Co₃Fe₂Ge (P3̄m1)
functional: DFT-r2SCAN
nearest-neighbour Fe–Co distance: 2.45 Å
nearest-neighbour Co–Ge distance: 2.48 Å

HgGeTe (P3m1)
functional: r2SCAN+rVV10
ω_max: 180 1/cm
phonon band centre: 83 1/cm
first-moment Debye temperature: 160 K
widest phononic band gap: 0 1/cm
zero-point vibrational energy (ZPVE): 15.5 meV per atom
constant-volume specific heat (Cv, 298 K): 0.184 J/g·K